Calculated properties

HSE06 with spin-orbit coupling gives permingeatite (Cu3SbSe4) a narrowing of HSE06's band gap by spin-orbit coupling of 0.00 eV.